Relaxed structures from a DFT study of N on O's site near the interface of amorphous HfO2 on amorphous InGaZn4O7

They can include metastable forms and reference structures, such as a clean host or a free molecule. Learned potentials proposed many of the starting structures, and made any amorphous part.

A periodic cell (Ga11Hf40In11NO156Zn44, charge +3), relaxed in r2SCAN:
263
Lattice="11 0 0 0 11 0 0 0 26.5684" pbc="T T T"
O 2.949 6.602 0.573
O 0.16 7.292 0.648
N 4.99 8.412 0.584
O 6.401 8.634 0.707
In 1.429 2.496 0.871
O 9.448 9.477 0.934
Zn 10.858 10.875 0.936
Zn 2.03 8.274 0.961
Zn 7.376 6.877 1.111
O 1.706 10.083 1.19
O 6.033 5.51 1.332
O 1.371 4.496 1.405
Zn 5.819 1.835 1.465
O 5.275 10.985 1.47
In 7.6 10.378 1.682
Zn 4.298 6.129 1.926
O 4.423 8.231 1.891
O 10.72 1.595 2.005
Zn 3.355 10.896 1.984
Zn 10.059 7.955 2.234
O 7.625 1.328 2.492
O 2.579 1.706 2.458
O 5.264 3.262 2.578
O 8.361 7.187 2.735
Ga 9.152 2.288 2.835
O 8.726 4.051 2.768
Zn 6.768 4.397 2.775
Zn 1.354 5.207 3.135
O 3.337 5.578 3.535
Zn 5.274 8.796 3.518
Zn 0.907 1.777 3.658
In 3.611 3.175 3.686
O 0.009 6.474 3.683
O 6.94 9.806 3.653
O 4.021 10.4 3.911
O 10.219 9.152 3.95
In 8.902 5.704 4.153
Zn 5.78 0.374 4.271
O 1.636 3.522 4.316
O 9.929 1.831 4.539
O 2.144 8.29 4.496
O 6.909 4.983 4.669
Zn 8.245 8.832 4.734
Ga 0.348 7.916 4.784
Zn 10.165 10.92 4.774
Ga 3.29 6.813 4.932
O 4.946 2.068 5.024
O 1.28 0.276 5.064
O 4.952 7.617 5.108
Ga 2.708 9.986 5.106
Zn 6.259 3.42 5.51
O 8.201 7.189 5.711
Zn 0.929 4.6 5.819
O 9.961 4.913 5.85
Zn 9.495 3.019 6.125
O 8.883 10.301 6.118
Zn 6.382 6.3 6.192
O 2.331 5.926 6.271
O 5.993 10.801 6.28
Ga 1.177 1.339 6.625
O 0.047 7.852 6.588
O 7.706 2.359 6.699
Zn 5.235 8.979 6.651
Zn 4.656 1.229 6.757
O 3.32 9.568 6.801
Ga 7.652 0.444 6.906
O 0.444 2.987 6.903
O 5.343 4.578 6.927
In 9.424 6.511 7.318
O 2.83 1.131 7.401
Zn 10.266 9.521 7.479
Zn 3.665 5.188 7.607
O 0.016 0.344 7.66
O 5.899 7.602 7.836
Zn 1.519 7.294 7.94
O 7.825 5.306 8.067
In 6.582 3.591 8.428
Ga 2.654 10.394 8.421
O 5.242 1.945 8.494
O 7.638 0.171 8.713
Zn 0.664 3.897 8.695
O 10.97 5.759 8.656
O 3.22 6.778 8.796
O 9.339 8.33 8.761
O 1.31 9.124 8.763
O 2.614 4.061 8.946
Zn 3.323 2.272 9.206
Zn 4.519 8.166 9.303
Ga 0.231 0.946 9.403
In 6.831 6.43 9.489
O 4.205 10.126 9.514
Zn 5.773 0.408 9.576
O 2.033 0.694 9.807
O 10.706 2.627 9.794
O 5.377 4.925 10.014
In 7.967 9.443 9.957
O 7.381 3.148 10.427
Ga 10.392 6.003 10.413
O 10.056 10.918 10.35
Zn 8.262 1.414 10.492
In 3.31 5.469 10.485
O 6.284 8.175 10.501
In 0.1 9.054 10.503
O 8.539 6.181 10.822
O 4.072 2.099 11.045
O 6.97 0.037 11.126
O 0.667 7.147 11.057
Zn 5.588 3.369 11.37
O 3.873 7.256 11.522
In 3.402 10.982 11.511
Zn 8.502 4.327 11.584
O 9.147 8.914 11.628
O 10.523 4.615 11.652
Zn 10.831 2.688 11.76
O 1.64 9.828 11.95
O 2.409 4.687 12.195
Zn 2.223 7.977 12.175
Ga 5.385 8.049 12.224
O 9.146 1.674 12.31
Zn 9.527 10.746 12.328
Zn 2.779 2.674 12.426
Zn 8.442 7.37 12.545
O 4.835 9.759 12.525
O 1.05 1.854 12.971
Zn 6.431 10.862 12.992
Zn 0.587 5.523 13.088
O 5.172 4.031 13.177
O 6.595 7.095 13.23
O 3.793 0.904 13.458
O 8.237 4.181 13.507
Zn 1.143 10.914 13.743
O 6.612 1.673 13.821
Zn 3.515 4.977 13.816
O 1.526 7.17 13.756
Ga 8.334 2.363 13.887
Zn 6.528 5.158 13.877
O 9.694 6.699 13.861
O 10.3 10.036 13.926
Zn 10.861 8.184 14.333
O 7.212 9.627 14.297
O 2.963 3.133 14.434
O 10.948 4.315 14.629
Zn 4.138 10.246 14.61
Hf 4.851 2.218 14.718
O 4.555 8.244 14.794
O 2.237 9.744 14.916
Hf 1.107 2.701 15.013
O 9.409 1.614 15.185
Hf 9.31 5.322 15.344
Hf 8.807 10.351 15.396
O 3.106 5.755 15.509
O 7.276 5.962 15.508
Hf 2.642 7.733 15.457
Hf 6.526 7.913 15.486
O 1.033 0.867 15.634
O 4.821 0.679 16.034
O 5.087 3.767 16.054
O 8.531 8.374 16.099
O 8.21 3.818 16.204
O 0.69 7.961 16.169
O 7.607 0.501 16.55
O 10.299 10.035 16.66
O 1.816 3.322 16.825
Hf 1.368 10.289 16.905
O 5.425 6.573 17.025
O 5.96 9.107 17.038
O 9.845 6.058 17.138
Hf 8.783 2.126 17.206
Hf 3.389 4.61 17.178
O 2.944 8.785 17.232
Hf 6.602 4.751 17.345
Hf 10.127 8.068 17.466
Hf 5.907 0.075 17.679
O 1.98 0.715 18.132
O 10.266 3.542 18.069
Hf 4.531 7.938 18.197
O 10.17 1.065 18.32
O 7.267 2.854 18.307
O 3.008 6.235 18.346
Hf 0.924 2.312 18.539
O 4.92 4.269 18.523
O 7.698 5.787 18.718
O 0.363 9.413 18.681
O 8.787 8.674 18.944
O 7.511 0.256 19.033
O 4.751 9.899 18.964
O 5.12 1.504 19.227
O 2.346 3.808 19.222
Hf 9.559 5.118 19.179
O 0.324 6.877 19.385
Hf 9.394 10.621 19.576
O 5.688 7.464 19.859
Hf 4.211 3.228 20.102
Hf 1.892 5.701 20.07
Hf 7.217 1.992 20.276
Hf 7.695 7.746 20.343
O 8.647 3.638 20.389
Hf 1.065 8.756 20.407
Hf 4.348 10.976 20.549
O 0.636 2.003 20.554
O 2.781 7.585 20.63
O 2.397 10.297 20.622
O 10.951 4.681 20.755
O 8.978 1.121 20.863
O 8.991 6.412 20.934
O 5.916 3.394 21.134
O 10.885 10.338 21.097
O 3.334 1.67 21.206
O 3.603 5.023 21.193
O 8.385 9.52 21.336
O 6.178 0.512 21.426
Hf 9.997 2.732 21.579
Hf 4.704 7.402 21.669
Hf 1.584 0.714 21.861
O 4.71 9.462 21.899
O 6.718 8.03 22.24
O 10.936 7.986 22.166
Hf 10.27 5.875 22.407
O 1.419 5.984 22.35
O 5.773 5.895 22.632
O 7.884 2.535 22.723
Hf 6.561 10.09 22.723
Hf 9.901 9.897 22.897
O 10.838 1.152 22.985
O 1.787 3.301 23.009
Hf 6.563 4.071 22.974
Hf 3.007 4.735 23.132
O 1.574 9.739 23.102
O 10.316 3.942 23.212
O 8.304 5.515 23.436
O 3.579 7.301 23.356
Hf 1.557 7.729 23.538
O 4.647 3.499 23.647
O 8.272 10.9 23.581
O 2.355 1.004 23.83
O 8.782 8.339 23.925
Hf 7.124 7.053 24.095
O 5.704 0.541 24.231
Hf 0.526 2.523 24.483
O 0.028 6.773 24.627
O 5.731 8.736 24.632
Hf 7.78 1.532 24.67
Hf 3.994 1.954 24.843
Zn 9.121 4.192 24.901
O 2.551 5.744 24.867
O 10.783 9.685 24.872
O 7.186 3.591 24.987
O 9.532 2.131 25.138
Hf 1.795 10.497 25.089
O 5.623 6.023 25.223
Hf 4.088 7.232 25.428
O 2.349 8.511 25.362
O 2.392 2.96 25.626
O 10.961 4.157 25.734
Hf 9.807 8.12 25.718
O 3.637 0.083 25.857
O 8.23 6.887 25.949
O 0.732 0.982 26.044
Hf 5.528 10.321 26.002
O 7.323 0.272 26.306
Zn 5.888 4.354 26.28
Hf 1.12 5.656 26.319
O 5.138 2.548 26.356

A periodic cell (Ga11Hf40In11NO156Zn44, charge +2, net moment 1 μB), relaxed in r2SCAN:
263
Lattice="11 0 0 0 11 0 0 0 26.5684" pbc="T T T"
O 10.996 7.173 0.592
O 3.023 6.689 0.667
In 1.395 2.54 0.874
O 6.425 8.974 0.919
O 9.606 9.494 0.903
Zn 0.051 10.806 1.025
Zn 7.267 7.177 1.108
O 6.135 5.591 1.305
O 1.819 9.954 1.411
Zn 5.888 1.941 1.55
O 1.374 4.538 1.463
O 5.163 0.114 1.567
Zn 2.59 8.295 1.747
In 7.875 10.462 1.658
O 10.783 1.591 2.02
Zn 4.406 6.003 2.028
Zn 3.266 0.101 2.104
Zn 10.099 7.931 2.205
O 7.713 1.427 2.404
O 2.565 1.871 2.493
O 5.338 3.379 2.656
O 8.864 4.142 2.693
Zn 6.902 4.465 2.72
Zn 5.409 9.179 2.697
Ga 9.224 2.368 2.807
O 8.351 7.285 2.764
O 4.141 7.801 2.879
Zn 1.392 5.196 3.237
O 3.38 5.441 3.624
O 0.06 6.55 3.64
O 6.99 9.949 3.601
Zn 0.917 1.861 3.724
In 3.657 3.244 3.771
O 10.218 9.207 3.913
O 3.991 10.533 3.941
In 8.995 5.758 4.137
Zn 5.76 0.316 4.379
O 1.642 3.558 4.433
O 9.931 1.893 4.529
O 2.139 8.379 4.507
O 7.063 4.92 4.647
Zn 8.196 8.789 4.586
Ga 3.53 7.009 4.698
Zn 10.138 10.965 4.747
Ga 0.355 7.989 4.776
O 4.971 2.079 5.029
O 1.268 0.32 5.078
Ga 2.727 10.044 5.14
Zn 6.322 3.389 5.465
O 8.258 7.227 5.685
O 5.032 7.415 5.68
Zn 1.014 4.722 5.932
O 10.025 4.995 5.861
Zn 9.537 3.102 6.117
Zn 6.496 6.173 6.122
O 8.853 10.373 6.087
O 2.382 6.132 6.238
O 5.988 10.868 6.355
Ga 1.164 1.379 6.636
O 0.08 7.954 6.579
O 7.74 2.436 6.707
Zn 5.342 9.006 6.74
Zn 4.66 1.321 6.78
Ga 7.668 0.52 6.926
O 0.448 3.029 6.922
O 5.315 4.521 6.868
O 3.276 9.511 6.851
In 9.443 6.597 7.344
O 2.831 1.148 7.386
Zn 10.195 9.589 7.389
Zn 3.689 5.314 7.504
Zn 1.962 7.691 7.571
O 0.039 0.352 7.676
O 7.601 5.546 7.959
O 6.332 8.358 8.329
In 6.562 3.673 8.408
O 5.215 2.037 8.501
Ga 2.657 10.487 8.452
O 7.688 0.289 8.734
Zn 0.625 3.901 8.726
O 10.685 5.595 8.726
O 9.389 8.405 8.748
O 3.458 6.927 8.834
O 1.418 9.144 8.806
O 2.59 4.173 8.876
Zn 3.299 2.382 9.21
Ga 0.22 0.946 9.427
Zn 4.628 8.375 9.437
Zn 5.736 0.569 9.628
In 6.731 6.474 9.61
O 4.184 10.27 9.574
O 2.025 0.803 9.815
O 10.657 2.617 9.812
In 7.7 9.365 9.791
O 5.328 4.915 10.012
In 10.942 8.963 10.321
Zn 8.269 1.378 10.411
O 7.361 3.143 10.393
In 3.274 5.534 10.446
O 10.088 10.896 10.368
Ga 10.286 5.936 10.465
O 6.047 8.02 10.843
O 8.432 6.136 10.871
O 4.071 2.108 11.03
O 6.903 0.004 11.085
O 0.557 7.127 11.055
Zn 5.57 3.373 11.348
In 3.32 0.003 11.516
O 8.936 8.884 11.495
Zn 8.42 4.28 11.625
O 10.421 4.57 11.719
Zn 10.776 2.644 11.771
O 1.578 9.813 11.913
O 2.288 4.605 12.075
O 3.71 6.905 12.087
Zn 2.069 7.975 12.165
Zn 9.407 10.648 12.236
O 9.084 1.619 12.277
Zn 2.751 2.682 12.398
Zn 8.3 7.399 12.537
Ga 5.166 7.965 12.559
O 4.701 9.753 12.574
Zn 6.374 10.789 12.93
O 1.023 1.84 12.977
Zn 0.579 5.456 13.059
O 5.147 4.02 13.153
O 6.542 7.037 13.404
O 3.714 0.958 13.451
O 8.189 4.12 13.557
Zn 3.497 5.139 13.597
Zn 1.044 10.886 13.683
O 6.546 1.62 13.773
Ga 8.272 2.286 13.844
O 1.39 7.133 13.767
O 9.549 6.682 13.87
O 10.209 9.993 13.869
Zn 6.486 5.095 13.96
Zn 10.747 8.142 14.3
O 7.152 9.595 14.276
O 2.966 3.228 14.402
O 10.948 4.287 14.634
Zn 4.08 10.277 14.589
Hf 4.814 2.238 14.666
O 4.516 8.223 14.718
O 2.184 9.749 14.879
Hf 1.149 2.709 14.984
O 9.311 1.537 15.167
Hf 9.29 5.271 15.32
O 3.122 5.775 15.424
Hf 2.578 7.73 15.4
Hf 8.735 10.34 15.352
Hf 6.505 7.85 15.506
O 0.971 0.88 15.619
O 7.268 5.903 15.598
O 4.769 0.693 16.015
O 5.136 3.78 16.025
O 0.64 7.975 16.141
O 8.464 8.355 16.098
O 8.216 3.777 16.233
O 7.531 0.475 16.535
O 10.226 10.023 16.628
O 1.863 3.311 16.818
Hf 1.3 10.278 16.849
O 5.387 6.554 17.017
O 5.868 9.094 17.006
Hf 3.416 4.63 17.081
O 9.821 6.029 17.12
Hf 8.752 2.067 17.192
O 2.897 8.758 17.19
Hf 6.61 4.719 17.351
Hf 10.078 8.042 17.426
Hf 5.848 0.055 17.653
O 1.955 0.667 18.099
O 10.279 3.512 18.053
Hf 4.467 7.918 18.176
O 10.161 1.038 18.298
O 7.26 2.856 18.314
O 2.982 6.2 18.313
Hf 0.932 2.284 18.511
O 4.903 4.249 18.488
O 0.316 9.379 18.642
O 7.704 5.832 18.766
O 8.751 8.632 18.915
O 7.507 0.257 18.997
O 4.747 9.85 18.992
O 5.103 1.456 19.21
O 2.327 3.761 19.243
Hf 9.603 5.086 19.165
O 0.312 6.818 19.346
Hf 9.385 10.588 19.542
O 5.626 7.368 19.827
Hf 1.885 5.659 20.047
Hf 4.199 3.19 20.058
Hf 7.669 7.574 20.217
Hf 7.232 1.976 20.257
O 8.662 3.611 20.37
Hf 1.073 8.745 20.356
O 0.639 1.96 20.527
O 2.773 7.552 20.624
O 2.421 10.27 20.625
Hf 4.373 10.929 20.582
O 10.962 4.634 20.732
O 8.987 1.092 20.842
O 9.008 6.359 20.945
O 10.89 10.318 21.047
O 5.902 3.349 21.117
O 3.362 1.636 21.194
O 3.606 4.979 21.18
O 8.378 9.491 21.274
O 6.204 0.496 21.42
Hf 10.015 2.705 21.562
Hf 4.724 7.335 21.659
Hf 1.611 0.714 21.857
O 4.785 9.394 21.94
O 10.971 7.963 22.074
O 6.756 7.92 22.155
O 1.397 5.917 22.327
Hf 10.278 5.844 22.425
Hf 6.793 9.99 22.529
O 5.827 5.833 22.634
O 7.904 2.514 22.698
Hf 10.004 9.861 22.886
O 10.862 1.108 22.98
O 1.766 3.194 22.952
Hf 6.526 3.992 22.966
O 1.53 9.736 23.05
Hf 2.952 4.666 23.096
O 10.345 3.901 23.206
O 3.53 7.072 23.303
O 8.36 5.443 23.472
Hf 1.552 7.713 23.46
O 8.326 10.856 23.566
O 4.614 3.501 23.659
O 2.429 0.945 23.824
O 8.879 8.252 23.793
Hf 7.219 6.971 24.039
O 5.713 0.742 24.406
Hf 0.531 2.477 24.493
O 0.04 6.75 24.54
Hf 7.8 1.496 24.645
O 6.33 9.006 24.573
O 10.812 9.668 24.834
Hf 4.02 1.965 24.918
Zn 9.138 4.127 24.912
O 2.505 5.573 24.921
O 7.176 3.558 24.982
N 5.054 8.798 25.018
O 9.568 2.114 25.135
Hf 1.861 10.445 25.067
O 5.657 6.12 25.24
O 2.348 8.442 25.245
Hf 3.899 7.013 25.403
O 2.329 2.928 25.618
Hf 9.847 8.104 25.685
O 10.951 4.15 25.769
O 8.165 7.04 25.938
O 3.614 0.125 25.953
O 0.792 0.886 26.077
Hf 5.573 10.509 26.176
Zn 5.944 4.405 26.286
O 7.409 0.42 26.365
Hf 1.071 5.66 26.399
O 5.061 2.663 26.474

A periodic cell (Ga11Hf40In11NO156Zn44, charge +1), relaxed in r2SCAN:
263
Lattice="11 0 0 0 11 0 0 0 26.5684" pbc="T T T"
O 0.188 7.351 0.631
N 5.016 8.516 0.595
O 6.533 8.773 0.559
O 3.012 6.752 0.722
In 1.382 2.596 0.865
O 9.512 9.512 0.869
Zn 10.862 10.944 0.888
Zn 2.008 8.354 0.969
Zn 7.35 6.965 1.106
O 1.718 10.169 1.084
O 6.093 5.519 1.309
O 5.263 0.04 1.444
O 1.359 4.58 1.444
Zn 5.882 1.882 1.476
In 7.707 10.451 1.615
Zn 3.307 0.099 1.871
O 10.762 1.631 1.978
Zn 4.402 6.203 2.09
Zn 10.107 7.969 2.224
O 7.725 1.416 2.312
O 2.568 1.823 2.42
O 5.331 3.256 2.636
Zn 5.048 9.095 2.58
O 8.819 4.122 2.668
Zn 6.825 4.417 2.746
O 8.38 7.247 2.739
Ga 9.204 2.356 2.791
Zn 1.408 5.177 3.243
O 4.789 7.481 3.485
O 6.898 9.84 3.478
O 3.339 5.359 3.642
O 0.031 6.478 3.647
Zn 0.921 1.77 3.674
In 3.639 3.19 3.736
O 3.922 10.444 3.757
O 10.27 9.143 3.886
In 8.992 5.687 4.128
Zn 5.7 0.183 4.319
O 1.61 3.46 4.406
Zn 8.087 8.66 4.446
O 9.902 1.822 4.495
O 2.199 8.257 4.511
O 7.058 4.821 4.668
Zn 10.099 10.893 4.7
Ga 3.614 6.874 4.811
Ga 0.402 7.909 4.763
O 1.272 0.256 5.035
O 4.936 1.951 4.988
Ga 2.726 9.963 5.051
Zn 6.285 3.271 5.449
O 8.222 7.169 5.645
Zn 0.996 4.617 5.918
O 9.994 4.918 5.863
O 8.836 10.304 6.048
Zn 9.512 3.019 6.102
Zn 6.509 6.065 6.134
O 4.853 7.1 6.214
O 2.302 6.031 6.294
O 5.975 10.752 6.307
Ga 1.161 1.312 6.595
O 0.052 7.891 6.557
O 7.722 2.344 6.689
Zn 4.647 1.224 6.758
Zn 5.314 8.906 6.798
O 3.321 9.565 6.778
Ga 7.644 0.43 6.895
O 0.412 2.945 6.916
O 5.297 4.339 6.874
In 9.427 6.536 7.316
Zn 10.166 9.53 7.345
O 2.815 1.142 7.388
Zn 3.8 5.405 7.47
Zn 1.871 7.541 7.618
O 0.055 0.271 7.654
O 7.586 5.488 7.951
In 6.551 3.587 8.405
O 6.358 8.326 8.387
Ga 2.66 10.437 8.408
O 5.217 1.932 8.49
O 7.691 0.222 8.712
Zn 0.643 3.86 8.705
O 10.693 5.562 8.712
O 9.406 8.352 8.741
O 1.445 9.071 8.778
O 2.586 4.128 8.891
O 3.434 6.891 8.893
Zn 3.304 2.341 9.172
Ga 0.221 0.904 9.394
Zn 4.625 8.32 9.48
Zn 5.749 0.475 9.605
In 6.725 6.425 9.61
O 4.177 10.213 9.558
O 2.021 0.734 9.798
O 10.659 2.573 9.794
In 7.725 9.313 9.796
O 5.327 4.864 10.009
In 10.964 8.93 10.299
Zn 8.273 1.332 10.395
O 7.362 3.095 10.39
In 3.264 5.465 10.45
O 10.091 10.856 10.352
Ga 10.287 5.9 10.452
O 8.432 6.101 10.866
O 6.042 7.956 10.876
O 4.05 2.086 11.018
O 0.555 7.091 11.055
O 6.919 10.96 11.08
Zn 5.564 3.329 11.348
O 8.954 8.844 11.498
In 3.315 10.977 11.494
Zn 8.417 4.245 11.622
O 10.418 4.537 11.712
Zn 10.782 2.611 11.75
O 1.58 9.775 11.908
O 2.27 4.577 12.093
O 3.71 6.852 12.122
Zn 2.072 7.936 12.168
Zn 9.416 10.616 12.224
O 9.089 1.59 12.272
Zn 2.748 2.657 12.399
Zn 8.295 7.366 12.538
Ga 5.158 7.935 12.581
O 4.699 9.731 12.562
Zn 6.371 10.771 12.925
O 1.017 1.823 12.982
Zn 0.566 5.444 13.06
O 5.153 4.004 13.152
O 3.724 0.947 13.441
O 6.546 7.024 13.432
O 8.19 4.106 13.558
Zn 3.501 5.141 13.589
Zn 1.049 10.873 13.682
O 6.553 1.606 13.766
Ga 8.282 2.272 13.839
O 1.384 7.125 13.783
O 9.552 6.672 13.88
O 10.213 9.987 13.87
Zn 6.492 5.079 13.978
Zn 10.748 8.136 14.312
O 7.158 9.595 14.283
O 2.968 3.216 14.406
O 10.947 4.286 14.648
Zn 4.079 10.274 14.581
Hf 4.82 2.24 14.659
O 4.519 8.226 14.725
O 2.186 9.746 14.882
Hf 1.151 2.708 14.986
O 9.322 1.539 15.171
Hf 9.3 5.278 15.35
O 3.13 5.775 15.42
Hf 2.579 7.731 15.417
Hf 8.742 10.346 15.353
Hf 6.507 7.851 15.525
O 0.989 0.88 15.621
O 7.278 5.903 15.617
O 4.772 0.699 16.013
O 5.135 3.777 16.025
O 8.472 8.366 16.111
O 8.23 3.78 16.245
O 0.645 7.982 16.161
O 7.541 0.484 16.534
O 10.242 10.038 16.626
O 1.858 3.327 16.825
Hf 1.314 10.296 16.867
O 5.388 6.577 17.025
O 5.88 9.113 17.014
Hf 3.422 4.635 17.079
O 9.843 6.057 17.14
Hf 8.755 2.073 17.207
O 2.904 8.777 17.195
Hf 6.619 4.729 17.374
Hf 10.081 8.076 17.444
Hf 5.853 0.078 17.649
O 1.958 0.702 18.105
O 10.279 3.536 18.08
Hf 4.473 7.939 18.199
O 10.174 1.059 18.309
O 7.265 2.862 18.325
O 2.984 6.215 18.297
Hf 0.936 2.32 18.527
O 4.901 4.27 18.498
O 7.704 5.809 18.747
O 0.311 9.425 18.667
O 8.752 8.684 18.925
O 7.514 0.287 19.001
O 4.722 9.901 18.959
O 5.101 1.512 19.216
Hf 9.579 5.12 19.178
O 2.332 3.798 19.264
O 0.345 6.894 19.395
Hf 9.386 10.62 19.566
O 5.678 7.461 19.84
Hf 4.203 3.247 20.096
Hf 1.916 5.702 20.06
Hf 7.222 1.997 20.282
Hf 7.69 7.719 20.318
O 8.659 3.657 20.384
Hf 1.069 8.76 20.375
O 0.646 2.013 20.547
Hf 4.351 10.99 20.543
O 2.819 7.614 20.553
O 2.4 10.307 20.588
O 8.992 1.132 20.848
O 10.979 4.701 20.754
O 9.029 6.432 20.928
O 5.92 3.412 21.12
O 10.899 10.354 21.084
O 3.337 1.678 21.21
O 3.634 5.077 21.18
O 8.397 9.524 21.316
O 6.186 0.515 21.408
Hf 10.011 2.747 21.573
Hf 4.708 7.423 21.659
Hf 1.593 0.709 21.85
O 4.716 9.474 21.888
O 6.733 8.024 22.2
O 10.964 8.031 22.161
Hf 10.316 5.905 22.402
O 1.456 6.047 22.354
O 5.762 5.91 22.646
O 7.904 2.555 22.686
Hf 6.571 10.089 22.721
Hf 9.894 9.914 22.87
O 10.861 1.203 22.965
Hf 6.596 4.1 22.952
O 1.869 3.445 23.082
O 1.662 9.788 23.088
O 10.347 3.973 23.197
Hf 3.11 4.867 23.175
O 8.325 5.546 23.415
O 3.585 7.293 23.36
Hf 1.582 7.793 23.55
O 8.284 10.932 23.553
O 4.691 3.548 23.652
O 2.339 1.083 23.821
O 8.791 8.37 23.907
Hf 7.139 7.079 24.092
O 5.722 0.585 24.189
Hf 0.583 2.58 24.458
O 5.794 8.805 24.529
Hf 7.799 1.571 24.646
O 0.062 6.799 24.619
Hf 4.016 2.007 24.845
O 10.825 9.687 24.808
Zn 9.158 4.23 24.9
O 7.208 3.634 24.954
O 2.644 5.771 24.985
O 9.551 2.191 25.107
Hf 1.818 10.553 25.088
O 5.653 6.107 25.242
O 2.374 8.553 25.358
Hf 4.145 7.338 25.537
O 2.427 2.979 25.663
O 0.013 4.204 25.739
Hf 9.828 8.144 25.698
O 3.66 0.128 25.819
O 8.267 6.9 25.941
O 0.73 1.036 26.004
Hf 5.564 10.341 25.961
O 7.348 0.321 26.255
O 5.182 2.577 26.345
Zn 5.924 4.394 26.275
Hf 1.168 5.706 26.362
